DFT results

Q: What does HSE06 ΔSCF on r²SCAN+rVV10 geometries give for a surface O atom (bonded to H and Si, and to Hf of the adsorbate; donating an H bond to O; level with the adsorbate-free surface's top heavy atom) beside the adsorbed product of the step O-HfCl3* + H2 → O-HfHCl2* + HCl (earlier: HfCl4 binds at O-H and loses Cl as HCl) on α-cristobalite SiO2(101) with 4.9 single silanols per nm² (coverage 0.61 per nm²) (remark: its lab check passed, but had no case like this; the product may have lower forms)?
A: The O 1s XPS peak position on a binding-energy scale zeroed at the adsorbate-free surface's vacuum level and calibrated with one measured line is 539.38 eV and the O 1s chemical shift referenced to the substrate's own O 1s line is 1.43 eV.

Task: estimate the scalar-relativistic LDA result for an isolated pair of neutral B and Ag atoms (lowest electronic state found, head-on collision, by centre-of-mass energy) (remark: not checked against measurements).
Answer: closest-approach distance at 1000 eV 0.3874 Å and closest-approach distance at 3000 eV 0.2468 Å

Task: estimate the ωB97M-V//ωB97X-D3(BJ) result for the gas-phase oxidative addition NbCp(CO)3 + Si2H6 → Nb(SiH3)2Cp(CO)3 (remark: this method missed its lab check on transition metals' reaction enthalpies).
Answer: molar reaction enthalpy ΔrH at T = 298 K -114.4 kJ mol⁻¹, Gibbs free energy of reaction at 100 °C and 1 bar -43.0 kJ mol⁻¹, Gibbs free energy of reaction at 200 °C and 1 bar -24.1 kJ mol⁻¹, Gibbs free energy of reaction at 300 °C and 1 bar -5.4 kJ mol⁻¹ and Gibbs free energy of reaction at 400 °C and 1 bar 13.2 kJ mol⁻¹

Q: What does optB88-vdW//rev-vdW-DF2 give for MoO(CH2CHCH2)(ads) on Mo(321) (remark: the same calculation in rev-vdW-DF2 missed its lab check)?
A: The E_f (vs. Mo(s), CH4(g), H2O(g), H2(g)) is -0.11 eV.

Task: estimate the GGA-PBEsol result for polar orthorhombic (Pca21) HfO2 with Cr on 12.5% of the cation sites and compensating vacancies on 3.12% of the O sites (stress-free, one quasi-random Hf28Cr4O62 cell, single domain, axis 1 the long one and 3 along the polarization as counted from fluorite) (remark: not checked against measurements).
Answer: piezoelectric coefficient e33 -1.05 C/m², piezoelectric coefficient e31 -1.12 C/m², piezoelectric coefficient e32 -1.14 C/m², piezoelectric coefficient e15 -0.16 C/m² and piezoelectric coefficient e24 0.53 C/m²

Q: What does r²SCAN give for a complex of the N interstitial and Ti substituting for Hf (N(i)–Ti(Hf)) in m-HfO2 (most stable geometry for each charge state) (remark: not checked against measurements)?
A: The (2+/1+) thermodynamic transition level above the valence band edge is 1.08 eV, the shift per unit pressure of the (+2/+1) defect level measured from the valence band edge, ET − EV is -11 meV/GPa and the pressure coefficient of EC − ε(+2/+1) is 16 meV/GPa.

Q: What does HSE06 on r²SCAN geometries give for an O atom (neighbours Ga at 1.82 Å (which has 3 O), Zn at 1.98 Å (4 O), Zn at 2.02 Å (5 O), Zn at 2.34 Å (5 O); 3.15 Å from the defect) at an O vacancy (charge +1; the missing O was bonded to 2 Ga and 1 Zn; nearest metals Ga at 1.8 Å, Zn at 2.2 Å, Ga at 2.9 Å, Zn at 2.9 Å and Ga at 3.2 Å) in amorphous Ga-Zn oxide (Ga:Zn = 1:1) (remark: a learned potential made the glass; this form is never the stable one in HSE06)?
A: The s-orbital spin population in the atom's PAW sphere is 0.005 electrons and the α minus β p-electron population in the atom's PAW sphere is 0.058 electrons.

Q: What does r²SCAN give for oxygen interstitial (O_i) in a-In-Ga-Zn-O with In:Ga:Zn = 5:1:6 (at a site where it rests at charge 0 as a peroxide ion, with O bonded to Zn at 2.05 Å, Zn at 2.16 Å, In at 2.22 Å, and O bonded to Zn at 1.94 Å, Zn at 2.24 Å, In at 2.32 Å, Zn at 2.46 Å, Fermi level at the conduction band minimum, against ½O2) (remark: a learned potential made the glass; not checked against measurements, and a related check on crystals missed; a single hole may be bound too weakly; one site in one model)?
A: The formation energy in charge state -1 is 0.57 eV.

Q: What does harmonic transition-state theory on r²SCAN+rVV10//rev-vdW-DF2 give for the reaction TaCl* + H* → Ta* + HCl* on N-terminated ε-TaN(10-11) (remark: the same calculation in rev-vdW-DF2 missed its lab check on barriers; freeing the products takes more than this barrier; only an estimate, as no saddle converged; a reactant or product has no intact minimum)?
A: The log10 k_fwd (s⁻¹ per site, unit coverages) at 200 °C is -27.1, the log10 k_fwd (s⁻¹ per site, unit coverages) at 300 °C is -19.8 and the log10 k_fwd (s⁻¹ per site, unit coverages) at 400 °C is -14.7.

Task: estimate the RPBE//r²SCAN+rVV10 result for the etch step *Ni + *Cl → NiCl(g) (the Ni is an adatom, and takes Cl from the terrace) on NiAl(110) with a terrace Cl coverage of 1.1 nm⁻² (0.92 nm² surface cell) (remark: not checked against measurements; another form of the site takes a further ligand with no barrier; the open-shell product is less sure).
Answer: net reaction energy after product desorption 2.18 eV

Q: What does RPBE give for P substituting for Ti in an off-center position in orthorhombic TiSi2 (Fddd, No. 70) (a < b < c) (remark: not checked against measurements)?
A: The relative formation energy of P (most stable site = 0) under extreme Ti-rich conditions, at which a native defect forms at no energy cost is 5.32 eV, the relative formation energy of P (most stable site = 0) under extreme Si-rich conditions, at which a native defect forms at no energy cost is 0.28 eV and the relative formation energy of P (most stable site = 0) at chemical potentials midway between the two limits is 2.80 eV.

Q: What does r²SCAN give for vanadium substituting for In in rhombohedral ZnInGaO4 (R3m, No. 160)?
A: The V–O nearest-neighbour bond length for charge +2 is 1.81 Å, the magnitude of the V displacement from its lattice site for defect charge +2 is 0.20 Å, the V–O nearest-neighbour bond length for charge +1 is 1.94 Å, the magnitude of the V displacement from its lattice site for defect charge +1 is 0.03 Å, the V–O nearest-neighbour bond length for charge 0 is 2.04 Å and the magnitude of the V displacement from its lattice site for defect charge 0 is 0.01 Å.

Q: What does r²SCAN ΔSCF on r²SCAN+rVV10 geometries give for a surface Ru atom (bonded to H, 6 Al and 4 Ru, and to C and Zn of the adsorbate; 0.2 Å above the adsorbate-free surface's top heavy atom; one of 2 alike) beside intact adsorbed ZnEt2 on bare RuAl (110) substrate (adsorbate coverage of 1.00 per nm²) (remark: its lab check passed, but had no case like this; at best metastable, as a reacted form is lower)?
A: The Ru 3d5/2 chemical shift referenced to the substrate's own Ru 3d5/2 line is 0.29 eV, the Ru 3d5/2 BE shift from the substrate line (initial-state part only) is 0.39 eV and the ΔBE_final(Ru 3d5/2) vs. substrate peak is -0.10 eV.

Q: What does HISS give for a Si dangling bond (backed by three O) with added F near the interface of nitrided SiO2 on Si(001) (5.9 Å deep in a-SiO2, measured from interface 1) (remark: one site in one model; the site was built around H, so may be tight; a lower structure may be missing; not checked against measurements)?
A: The energy required to remove the F atom to a free neutral atom at fixed defect charge 0 is 6.82 eV, the energy required to remove F as a free atom with EF at the top of the Si valence band is 6.44 eV, the fluorine binding energy referenced to the free atom for a Fermi level in the middle of the silicon band gap (positive when bound) is 6.82 eV and the energy required to remove F as a free atom with EF at the bottom of the Si conduction band is 6.82 eV.

Task: estimate the ωB97M-V/SMD//B3LYP-D4 result for the first transition state in the aqueous cleavage of the Si-O bond of SiF3-OB(OH)3⁻ (a cluster model of borosilicate glass) by acid hydrolysis with H3O⁺ (3 further explicit waters, etchant at 1 mol/L, associative path; at this point: Si-O forms).
Answer: WBI(Si–O_leaving) 0.83, intrinsic atomic orbital partial charge on the central silicon atom 2.07 e, IAO charge q(O) of the leaving atom -0.90 e and forming-bond Si–O Wiberg index 0.16

Task: estimate the PBEsol ΔSCF on r²SCAN+rVV10 geometries result for a Cl atom (bonded to Si of the surface) of reacted HCl (split into Cl (on Si) and H (on Si)) on clean NiSi(010) (Pnma setting, b the shortest axis) (adsorbate coverage of 0.89 per nm²) (remark: not checked against measurements; the thin slab distorts; the surface is metastable, as it has a lower form; other products may be lower).
Answer: Cl 2p3/2 core-electron binding energy shift (ΔCEBE) relative to Cl bound to H in an isolated HCl molecule once the adsorbate-free substrate's work function is added -4.01 eV

Task: estimate the r²SCAN result for an N vacancy with added H near the interface of pseudomorphic Al0.25Ga0.75N on GaN(0001) (1.6 Å deep in GaN, interface 1, Ga-face (0001) GaN/Al0.25Ga0.75N) (remark: one site in one model; the passivant doesn't stay bonded at the defect; not checked against measurements).
Answer: binding energy (positive if bound) relative to interstitial H 5.3 Å into the GaN (Fermi level at the VBM of GaN) 0.82 eV and binding energy (positive if bound) relative to interstitial H 5.3 Å into the GaN (Fermi level at mid-gap of GaN) 0.82 eV

Task: estimate the r²SCAN+rVV10//rev-vdW-DF2 result for B2 adsorbed on Ru/Si-terminated CsCl-type RuSi(110) (remark: the same calculation in rev-vdW-DF2 missed its lab check).
Answer: formation energy referenced to gas-phase BH3 and H2 -0.87 eV

Task: estimate the scalar-relativistic CCSD(T) result for the isolated neutral Fe–Ni diatomic system (spin treatment: unrestricted, state: lowest found) (remark: unlike r2SCAN's).
Answer: 2M_S at R = 2 Å 6

Task: estimate the HSE06 on r²SCAN geometries result for an O atom (bonded to 2 In and 1 Ga; 2.96 Å from the defect) at an O vacancy holding two H (charge +2; as one H on metal and a hydroxyl; the missing O was bonded to 3 In and 1 Zn; nearest metals In at 2.1 Å, In at 2.1 Å, In at 2.6 Å, Zn at 2.7 Å and In at 3.6 Å) in amorphous In-Ga-Zn-O (In:Ga:Zn = 5:1:3) (remark: such values missed their lab check; a learned potential made the glass; includes a lasting rearrangement of the glass).
Answer: ¹⁷O quadrupole coupling C_Q (eQV_zz/h) 4.81 MHz

Task: estimate the RPBE//rev-vdW-DF2 result for the reaction CoH(PF3)4(g) + SiH3N(CH3)2(g) → CoSi(s) + 4 PF3(g) + CH3NCH2(g) + 5/2 H2(g) (remark: this method missed its lab check, putting depositions too far uphill).
Answer: ΔE_rxn (electronic) 1.52 eV, Gibbs free energy of reaction at 200 °C and 1 bar partial pressure of each gas -2.75 eV, Gibbs free energy of reaction at 300 °C and 1 bar partial pressure of each gas -3.53 eV and Gibbs free energy of reaction at 400 °C and 1 bar partial pressure of each gas -4.30 eV

Task: estimate the transition-state theory on r²SCAN+rVV10 result for (cyclopentadienyl)tris(dimethylamido)hafnium adsorbed on a full inhibitor layer of trimethylamine (bound by NMe3 → C3H8N* + ½ H2; 3.2 per nm²) on clean Ru(0001) surface (1.57 nm² supercell) (remark: not checked against measurements; with estimated vibrations).
Answer: Arrhenius activation energy for molecular desorption (250 °C) 0.76 eV, log10(A_des / s⁻¹) for molecular desorption at 250 °C 19.1, log10 of the rate coefficient for molecular desorption in s⁻¹ at 150 °C 10.0, log10 of the rate coefficient for molecular desorption in s⁻¹ at 250 °C 11.8 and log10 of the rate coefficient for molecular desorption in s⁻¹ at 350 °C 12.9

Task: estimate the B2GP-PLYP-D3(BJ)//ωB97X-D3(BJ) result for gaseous BMe2(NEtMe) (name: (ethylmethylamino)dimethylborane) (remark: not checked against measurements).
Answer: adiabatic ionisation energy 8.28 eV

Q: What does r²SCAN give for the (10-11)[1-210] symmetric tilt grain boundary in hcp Ti (remark: r2SCAN puts another bulk phase lower)?
A: The r_max of interstitial sites (site centre to nearest nucleus) is 2.05 Å.

Task: estimate the GGA-PBEsol result for polar orthorhombic (Pca21) HfO2 with Y on 12.5% of the cation sites and compensating vacancies on 3.12% of the O sites ((111) film at +2% biaxial strain, one quasi-random Hf28Y4O62 cell, single domain, axis 1 the long one and 3 along the polarization as counted from fluorite) (remark: not checked against measurements).
Answer: stiffness matrix element C44 56 GPa, stiffness matrix element C55 48 GPa and stiffness matrix element C66 74 GPa

Q: What does B2GP-PLYP-D3(BJ)//ωB97X-D3(BJ) give for gaseous C2F4 (name: tetrafluoroethylene) (remark: not checked against measurements; the ion is at best metastable)?
A: The first VDE of the corresponding monoanion is 1.94 eV.

Q: What does r²SCAN+rVV10 give for MoCl5 adsorbed on bare Cu(111) (0.88 nm² cell)?
A: The Δμz of the cell on adsorption, with z along the outward normal and positive meaning positive end outward is -0.48 e Å, the Δφ on adsorption is 1.03 eV, the adsorption-energy ZPE correction is 0.00 eV and the adsorption entropy ΔS_ads at 250 °C and 1 bar, harmonic approximation is -183 J/(mol K).

Task: estimate the scalar-relativistic r²SCAN result for an isolated pair of neutral Fe and As atoms (lowest electronic state found, head-on collision, by centre-of-mass energy) (remark: not checked against measurements).
Answer: closest-approach distance at 1000 eV 0.549 Å and closest-approach distance at 3000 eV 0.3866 Å

Task: estimate the r²SCAN+rVV10 result for pseudomorphic Pt on bare TiN(100).
Answer: misfit strain εm of the film, referenced to its own fcc (100) (tensile positive) 7.6 % and epitaxial strain relative to bcc (100) at the same volume per atom (positive = tensile) -4.1 %

Task: estimate the RPBE result for regular In–O bond near the interface between amorphous InGaZnO4 and amorphous Al2O3 on top of it (2.0 Å into the amorphous InGaZnO4 from interface 1, total charge 0, reaction: In-O + NH3 → In-NH2 + H-O) (remark: one path at one site in one model; the bonds that change differ from those named; an end point may not be fully relaxed; the path dips below its end; not checked against measurements).
Answer: ΔE_rxn 0.35 eV

Task: estimate the CCSD(T)//PBE0-D3(BJ) result for the gas-phase reaction Sn(SiMe3)Cl3 → SnCl3 + SiMe3.
Answer: bond strength as the dissociation enthalpy at T = 298 K 305.6 kJ mol⁻¹

Q: What does ωB97M-V//r²SCAN+rVV10 give for the etch step (*N)2Si(OH)2 + HCOOH(g) → (*N)Si(OCHO)(OH)2 + *NH (HCOOH breaking the Si-N back bond; once the site has reacted with 1 H2O; the site also has a dative bond to *NH2) on β-Si3N4(0001) with a NH2 coverage of 6.0 nm⁻² and a NH coverage of 6.0 nm⁻² (1.50 nm² surface cell) (remark: r2SCAN+rVV10 missed its lab check on barriers)?
A: The activation energy Ea, referenced to the adsorbed state is 2.95 eV, the ETS relative to the separated reactants is 2.27 eV and the backward reaction barrier is 3.23 eV.